Formula	Symmetry	Method	Electronic density of states near the Fermi level (within about 0.2 eV) [states/eV per atom]	Near-EF spin polarization [%]	Largest atomic spin magnetic moment [μ_B]
Mn3TaHf2	No. 166	DFT-LDA	1.010	31.35	0.806